formula, space group, case, method, theoretical smallest direct gap [eV], observed
zinc-blende InP, F-43m, +1% biaxial strain in the (001) plane, HSE06@PBE, 0.932, "unstrained InP (zincblende, F-43m): band gap 1.34 eV (300 K, direct)"